We ran HSE06 on spinel ZnFe2O4 in Fd-3m and found that its computed Eg (direct) is 2.93 eV, its ρ is 5.32 g/cm^3 and its decomposition energy (negative if stable) is -4 meV per atom. In the lab, it shows a smallest direct gap of 2.3 eV (spinel, optical) and a density of 5.21 g/cm³ (franklinite).

We ran HSE06 on Cs₂LiLaB₂O₆ in Pbcm, #57 and found that its computed Eg (direct) is 6.09 eV and its computed band gap including spin-orbit coupling is 6.09 eV.

When bcc Sb (411) is calculated with r²SCAN+rVV10 (remark: perhaps lowered by a distortion), the surface energy γ is 0.23 J/m2.

We ran Boltzmann equation in r²SCAN on Ta₂ZnO₆ in P4₂/mnm, #136 and found that its r2SCAN BTE coherent share of κ_lat at 300 K is 15.06 %, its r2SCAN Boltzmann-transport lattice thermal conductivity anisotropy (highest/lowest direction) at 300 K is 1.14, its smallest eigenvalue of the κL tensor at 300 K (r2SCAN-BTE) is 4.15 W m⁻¹ K⁻¹, its average relative linewidth ⟨Γ/ω⟩ at 300 K from the r2SCAN phonon Boltzmann equation is 4.19 % and its average lattice thermal conductivity at 300 K (r2SCAN) is 4.53 W m⁻¹ K⁻¹.